{"formula": "GaN", "sg": "P6_3mc, hexagonal", "case": "substitutional Si on the Ga site at a pure-screw threading dislocation (b = c), b = [0001], line direction [0001], lowest-energy core found, one defect every 10.4 Å along the line", "xc": "r²SCAN", "distance between silicon and its closest atom in the bulk, charge +1 [Å]": 1.78, "net charge on the silicon atom from Löwdin population analysis, for the bulk defect with total charge +1 [e]": 1.46}
{"formula": "Ti", "sg": "P6_3/mmc, hexagonal", "case": "Si solute atom at an Ti lattice site near the I2 SF on (0001)", "xc": "r²SCAN", "remark": "this method probably overstates the magnetism", "dNN(Si), site closest to fault plane [Å]": 2.81, "shortest interatomic distance to Si at a site far from the fault [Å]": 2.791, "V_rel (far from the fault) [Å^3]": -7.3}
{"formula": "GaAs", "sg": "F-43m, cubic", "case": "silicon on the gallium sublattice at the As-core 90° Shockley partial dislocation, Burgers vector 1/6⟨112⟩, line along ⟨110⟩, glide plane (111), core structure: glide set, with the double-period reconstruction, one defect per 16.0 Å of line", "xc": "r²SCAN", "distance between silicon and its closest atom in the bulk, charge +1 [Å]": 2.4, "net charge on the silicon atom from Löwdin population analysis, for the bulk defect with total charge +1 [e]": 0.38}
{"formula": "Ru", "sg": "P6_3/mmc, hexagonal", "case": "silicon solute on a ruthenium site at an edge ⟨a⟩ dislocation on the basal plane, slip vector 1/3⟨11-20⟩, slip plane (0001), line sense along ⟨1-100⟩, linear defect density 1 per 9.3 Å", "xc": "GGA-PBEsol", "Si nearest-neighbour distance at the dislocation core [Å]": 2.37, "net charge of Si at the dislocation core from Löwdin population analysis [e]": -0.23, "distance r from the core center, most stable site [Å]": 1.1, "excess Voronoi volume of its most stable site in the clean dislocation core [%]": -0.6}